## RhAl (rhodium aluminide) (Pm-3m), K-for-Rh substitution (K_Rh)
r2SCAN meta-GGA results
partial charge on potassium from Bader analysis: 0.40 e
μ(K): 0 μ_B
relaxation volume: 14.4 Å3
nearest K–Al separation: 2.72 Å
nearest K–Rh separation: 3.02 Å

## NiSi (Pnma), K migration by the vacancy mechanism, on Si's site, paired with a vacancy of Si, axes b < a < c
r2SCAN meta-GGA results
net Bader charge of the K atom in the transition state: 0.59 e
magnetic moment of K at the transition state: 0 μ_B
saddle-point relaxation volume: 10.4 Å3
minimum K-Ni distance at the transition state: 2.55 Å
minimum K-Si distance at the transition state: 2.82 Å